Simulation summary

crystal, symmetry, system, functional, result
Ge3P4, P63/m, -, PBE, average volume per atom 24.2 Å³/atom
GeSiO4, Cc, -, PBE, density ρ 2.395 g/cm³; mean nearest-neighbour (NN) spacing 1.683 angstrom; unit cell dimension a 9.922 angstrom; lattice parameter b 10.54 angstrom; unit-cell parameter c 9.849 angstrom; lattice angle β of the conventional cell 117.5 °
wurtzite SiGe, P63mc, +2% biaxial strain in the (0001) plane, PBEsol, unit cell dimension a 3.977 angstrom; unit-cell parameter c 6.402 angstrom; density ρ 3.814 g/cm³; mean nearest-neighbour (NN) spacing 2.416 angstrom; d_min(Ge–first shell) 2.416 angstrom; longest Ge bond length in the first coordination shell 2.427 angstrom
Cd2SeTe, P-4m2, "(001) biaxial strain, ε = +2%", HSE06@PBE, "calculated direct gap Eg,dir 1.182 eV"